Simulation summary

A (0 1 0)-oriented surface of Te (space group P2_12_12_1, No. 19) (thickness t = 4.2 Å) was studied in WC, where its ionisation energy equals 4.82 eV. When Te (P3121) is measured, the ionisation energy is 4.9 eV (sum of gap and electron affinity).